DFT results

| Formula | Symmetry | Case | Functional | Remark | Fermi-contact hyperfine coupling a for silicon-29 [MHz] | ²⁹Si anisotropic HFCC A_aniso (A∥ = A_iso + 2A_aniso) [MHz] |
|---|---|---|---|---|---|---|
| 4H-SiC | #186 | Mo atom occupying a Si lattice site (Mo_Si), 4H polytype, charge -1, spin 3/2, on the quasi-cubic site of Si, about Cs symmetry, nucleus: Si with 4 C at 1.85 to 1.92 Å, 3.12 Å from the atom with the most spin | DD-PBE0 on HSE06 geometries | the isotropic part lacks core polarization | -16.1 | -0.72 |
| Si-I | - | Se–B defect pair (Se_Si–B_Si), charge 0, spin 1/2, about Cs symmetry, nucleus: Si with 4 Si at 2.36 Å, 5.85 Å from the atom with the most spin, mean of 4 alike | r²SCAN on HSE06 geometries | probably depends on the cell's size; the isotropic part lacks core polarization | -14.7 | -0.42 |